| Compound | Symmetry | System | Functional | Remark | Result |
|---|---|---|---|---|---|
| Hf4AuZnN2(11-20) surface | P-6m2 | film thickness 8.0 Å | DFT (PBEsol) | - | near-Fermi-level density of states (DOS, window half-width ≈ 0.2 eV) 0.567 states/eV per atom |
| Sc2TiRu3Si3(010) surface | Amm2 | film thickness 5.8 Å | vdW-DF3-opt2 | - | near-Fermi-level density of states (DOS, window half-width ≈ 0.2 eV) 0.886 states/eV per atom |
| Nb2Se | P4/nmm | - | r2SCAN-L | doubtful: it includes the strain energy of another functional's geometry | enthalpy of formation -0.56 eV per atom |
| HfZrV4 | F-43m | Ti at the Hf position (Ti(Hf)), 1-in-4 replacement | HSE06 hybrid DFT | doubtful: the cells may differ in a second way, such as a distortion that only some of them made, so their differences needn't come from the stated change | substitutional energy -0.11 eV |
| stannite Cu2HgSnS4 | - | - | r2SCAN meta-GGA | - | enthalpy of formation -0.39 eV per atom |
| RbNaCuAs | P2_1/m | neutral Xe interstitial (Xe(i)), supercell size: 32 atoms, reference: pure elements | HSE06 hybrid DFT | doubtful: it includes the strain energy of another functional's geometry | formation energy E_f 2.27 eV |
| MgHg2STeSe | P1 | - | HISS | - | average volume per atom 28.6 A^3/atom |
| Co5Al | P-62m | - | r2SCAN meta-GGA | - | unit-cell edge length a 4.326 Å; c lattice constant 4.109 Å |
| RhPt4(10-11) surface | R-3m | film thickness 7.1 Å | HSE06 hybrid DFT | - | calculated band gap 0.00 eV |
| Ti2Ru3Ni2Al3 | P4mm | - | r2SCAN meta-GGA | - | near-Fermi-level density of states (DOS, window half-width ≈ 0.2 eV) 0.309 states/eV per atom |
| SrMg2In9 | P4/mmm | neutral C interstitial (C(i)), supercell size: 24 atoms, reference: pure elements | HSE06 hybrid DFT | doubtful: it includes the strain energy of another functional's geometry | formation energy E_f 2.51 eV |
| CaCuBi(110) surface | F-43m | film thickness 4.7 Å | SOGGA | - | ionization potential (IP) 2.91 eV |
| PtSn2Nb2S10 | Cm | sheet, 1 layer | r2SCAN+D3(BJ) | - | average nearest-neighbor distance 2.426 Å; thickness excluding van der Waals radii 3.155 Å; unit-cell edge length a 3.565 Å; b 31.86 Å |
| TiPtS3Se | Cm | - | r2SCAN+D3(BJ) | - | calculated band gap 0.53 eV |
| SrV2O5 | P2_1/m | - | SCAN+rVV10 | - | largest atomic spin magnetic moment 0.985 Bohr magnetons |
| L12 TiCo3 | - | Au at the Co position (Au(Co)), 1-in-24 replacement | r2SCAN meta-GGA | doubtful | near-Fermi-level density of states (DOS, window half-width ≈ 0.4 eV) 0.710 states/eV per atom; near-EF spin polarization -88.31 %; net spin magnetisation per cell 20.2 Bohr magnetons; largest atomic spin magnetic moment 1.388 Bohr magnetons |
| Au4Al(100) surface | I4/m | film thickness 10.8 Å | r2SCAN meta-GGA | - | near-Fermi-level density of states (DOS, window half-width ≈ 0.2 eV) 0.283 states/eV per atom |
| AlB2 | P6/mmm | Mn at the Al position (Mn(Al)), 1-in-24 replacement | r2SCAN meta-GGA | doubtful | substitutional energy -0.90 eV |
| ZrMnPt2 | - | (100) slab, roughly 8 angstroms thick | DFT (PBEsol) | - | calculated band gap 0.00 eV |
| Hf2MnRh | P4/mmm | Cu substituting for Mn, 1 in 8 | r2SCAN meta-GGA | - | substitutional energy 0.41 eV |
| Mo4Cr(110) surface | I4/m | film thickness 9.7 Å | PET-OMat-S (machine-learned potential) | - | specific surface energy 2.97 J m⁻² |
| Na3ScF6 | P21/c | Cd substituting for Sc, 1 in 4 | EV93 | - | net spin magnetisation per cell 1 Bohr magnetons; largest atomic spin magnetic moment 0.170 Bohr magnetons |
| Nb15In | Pm-3m | neutral Nb vacancy (site 2 of 4), 32-atom cell, Nb-rich | SevenNet-0 (machine-learned potential) | - | formation energy E_f 2.55 eV |
| Cs2La2SSe3 | P3m1 | Bi at the Se position (Bi(Se)) (site 3 of 3), 1-in-12 replacement | r2SCAN meta-GGA | - | net spin magnetisation per cell 1 Bohr magnetons; largest atomic spin magnetic moment 0.511 Bohr magnetons |